Simulation summary

B₃C₂Pu₂ (space group Cmmm) by r²SCAN => bulk modulus B 143 GPa
Sc2MgO (space group P63/mmc) by r²SCAN => bulk modulus B 83 GPa